DFT results

Compound; Symmetry; Functional; Result
KAsBr4; #15; r2SCAN+rVV10; bulk modulus B0 16 GPa
BaCa3Ti8F40 (111); #8; DFT (r2SCAN); γ_surf 0.17 J/m2
ReGaGe; P4/nmm; DFT (r2SCAN); "volumetric mass density 12.59 g/cc; formation energy ΔEcp relative to the most competing phases 40 meV atom⁻¹; E_coh per atom 4.73 eV per atom"
MgZnSnO4; #91; DFT (r2SCAN); formation energy per atom -2.14 eV per atom
Y2FeCo2; #71; DFT (r2SCAN); magnetic moment per atom 0.00 Bohr magnetons per atom
Y5AuSe4; I4/m; DFT (r2SCAN); "volumetric mass density 6.48 g/cc; formation energy ΔEcp relative to the most competing phases 4 meV atom⁻¹; E_coh per atom 5.25 eV per atom; DOS at EF 0.27 per eV per atom"
Sm3OSF5; Pm; DFT (r2SCAN); atomic volume 14.9 Å^3/atom
SbTeSe3; #11; optB86b-vdW; atomic volume 29.7 Å^3/atom